Computed values

According to HSE, the N_O-V_Mg complex in MgO (charge 0, spin 1/2, about Cs symmetry, nucleus: Mg with 5 O at 2.03 to 2.16 Å and 1 N at 2.21 Å, 2.21 Å from the atom with the most spin, mean of 2 alike) (remark: this charge is never the stable one; the isotropic part lacks core polarization) has a ²⁵Mg A-tensor eigenvalue closest to zero of 2.47 MHz, a ²⁵Mg principal hyperfine coupling constant of intermediate magnitude of 2.88 MHz and a ²⁵Mg principal hyperfine coupling constant of largest magnitude of 2.96 MHz.
According to HSE, the Ga_Si-Mg_Si complex in 4H-SiC (4H polytype, charge 0, spin 3/2, on the hexagonal site of Si and the quasi-cubic site of Si, about Cs symmetry, nucleus: Mg with 4 C at 2.08 to 2.17 Å, part of the defect, 2.08 Å from the atom with the most spin) (remark: the isotropic part lacks core polarization) has a ²⁵Mg A-tensor eigenvalue closest to zero of 8.57 MHz, a ²⁵Mg principal hyperfine coupling constant of intermediate magnitude of 9.14 MHz and a ²⁵Mg principal hyperfine coupling constant of largest magnitude of 10.4 MHz.